formula	symmetry	functional	result
Al3Ge3ILi4O12 sodalite	-	r2SCAN	elastic constant C11 83.6 GPa; elastic constant C12 44.1 GPa; elastic constant C44 40.1 GPa
Be2S3Zn	Fdd2	r2SCAN	elastic constant C11 174 GPa; elastic constant C12 32.2 GPa; elastic constant C13 65.2 GPa; elastic constant C22 176 GPa; elastic constant C23 65.0 GPa; elastic constant C33 138 GPa
LaO4SrV	I4mm	r2SCAN+U and HSE06	elastic constant C11 296 GPa; elastic constant C12 73.1 GPa; elastic constant C13 89.8 GPa; elastic constant C33 285 GPa; elastic constant C44 70.4 GPa; elastic constant C66 79.4 GPa
BiSb3Te6	Cm	r2SCAN+rVV10 and r2SCAN	elastic constant C46 9.7 GPa
K(NH3)2NH2	C2221	r2SCAN+rVV10 and r2SCAN	elastic constant C44 9.8 GPa; elastic constant C55 12.3 GPa; elastic constant C66 9.6 GPa
FeO5PZn	Cc	r2SCAN+U and HSE06	elastic constant C46 -12.5 GPa
Eu2GeS4	P2_1	r2SCAN and HSE06	elastic constant C11 72.3 GPa; elastic constant C12 21.4 GPa; elastic constant C13 27.3 GPa; elastic constant C22 58.5 GPa; elastic constant C23 20.0 GPa; elastic constant C33 75.2 GPa
α-BO7PZn3	-	r2SCAN	elastic constant C46 11.0 GPa
Ge2P2S6	Pc	r2SCAN+rVV10 and r2SCAN	elastic constant C11 61.5 GPa; elastic constant C12 10.1 GPa; elastic constant C13 6.9 GPa; elastic constant C22 29.1 GPa; elastic constant C23 13.7 GPa; elastic constant C33 26.6 GPa
Ga5P3STe2	Pmm2	r2SCAN	elastic constant C44 40.1 GPa; elastic constant C55 47.9 GPa; elastic constant C66 19.5 GPa
ferroelectric NNaO2	-	r2SCAN	elastic constant C11 37.3 GPa; elastic constant C12 24.7 GPa; elastic constant C13 11.7 GPa; elastic constant C22 78.9 GPa; elastic constant C23 15.0 GPa; elastic constant C33 71.5 GPa
Al2S6Zn3	R3	r2SCAN	elastic constant C15 -0.1 GPa
BO6Sc3	Cmc2_1	r2SCAN	elastic constant C11 361 GPa; elastic constant C12 74.6 GPa; elastic constant C13 118 GPa; elastic constant C22 271 GPa; elastic constant C23 97.1 GPa; elastic constant C33 404 GPa
SnO	Pmn21	r2SCAN+rVV10 and r2SCAN	elastic constant C11 113 GPa; elastic constant C12 2.5 GPa; elastic constant C13 16.4 GPa; elastic constant C22 33.7 GPa; elastic constant C23 11.8 GPa; elastic constant C33 17.7 GPa
Bi3InSe6	Cmc2_1	r2SCAN+rVV10 and r2SCAN	elastic constant C44 13.2 GPa; elastic constant C55 15.6 GPa; elastic constant C66 10.8 GPa
CuAu-type In0.5Ga0.5P	-	r2SCAN	elastic constant C11 142 GPa; elastic constant C12 29.3 GPa; elastic constant C13 57.3 GPa; elastic constant C33 119 GPa; elastic constant C44 55.8 GPa; elastic constant C66 29.2 GPa
NiCr2TiO6	R3	r2SCAN+U and HSE06	elastic constant C15 4.5 GPa
InNbO8Te2	Pca2_1	r2SCAN	elastic constant C44 19.0 GPa; elastic constant C55 36.3 GPa; elastic constant C66 49.0 GPa
Na4BeAlSi4O12Cl	I-4	r2SCAN	elastic constant C16 -2.2 GPa
AlSe6Y3	Cmc2_1	r2SCAN+rVV10 and r2SCAN	elastic constant C11 124 GPa; elastic constant C12 34.0 GPa; elastic constant C13 37.7 GPa; elastic constant C22 102 GPa; elastic constant C23 29.9 GPa; elastic constant C33 119 GPa
AlGaMgS4	I-4	r2SCAN	elastic constant C11 64.7 GPa; elastic constant C12 29.0 GPa; elastic constant C13 38.1 GPa; elastic constant C33 62.0 GPa; elastic constant C44 37.5 GPa; elastic constant C66 31.0 GPa
Co3VSe2S2	Cmm2	r2SCAN and HSE06	elastic constant C44 19.3 GPa; elastic constant C55 14.1 GPa; elastic constant C66 31.2 GPa
In2S4Zn	P6_3mc	r2SCAN+rVV10 and r2SCAN	elastic constant C11 110 GPa; elastic constant C12 48.3 GPa; elastic constant C13 28.5 GPa; elastic constant C33 63.9 GPa; elastic constant C44 12.4 GPa
BeCdP4Si2	I-4	r2SCAN	elastic constant C16 1.1 GPa
CuH10C10P2O2I	C2	r2SCAN+rVV10 and r2SCAN	elastic constant C46 -1.9 GPa
ordered MgTe0.5Se0.5	R3m	r2SCAN+rVV10 and r2SCAN	elastic constant C11 68.3 GPa; elastic constant C12 32.8 GPa; elastic constant C13 28.9 GPa; elastic constant C33 73.9 GPa; elastic constant C44 12.6 GPa; elastic constant C14 -6.2 GPa
AlO4P	P2_1	r2SCAN	elastic constant C44 24.1 GPa; elastic constant C55 11.0 GPa; elastic constant C66 18.1 GPa; elastic constant C15 -1.9 GPa; elastic constant C25 3.4 GPa; elastic constant C35 1.6 GPa
GaHfSbO6	P42nm	r2SCAN	elastic constant C11 281 GPa; elastic constant C12 180 GPa; elastic constant C13 152 GPa; elastic constant C33 444 GPa; elastic constant C44 106 GPa; elastic constant C66 205 GPa
SiO2	C2221	r2SCAN	elastic constant C44 34.7 GPa; elastic constant C55 26.1 GPa; elastic constant C66 15.4 GPa
Ga3AlN4	Pm	r2SCAN	elastic constant C46 0.6 GPa
FeMg2O6Ru	R3	r2SCAN+U and HSE06	elastic constant C11 316 GPa; elastic constant C12 131 GPa; elastic constant C13 117 GPa; elastic constant C33 280 GPa; elastic constant C44 88.9 GPa; elastic constant C14 9.7 GPa
Ho(CH3ON)2(HCO2)3	C2	r2SCAN	elastic constant C11 82.4 GPa; elastic constant C12 32.9 GPa; elastic constant C13 29.2 GPa; elastic constant C22 45.0 GPa; elastic constant C23 26.6 GPa; elastic constant C33 68.7 GPa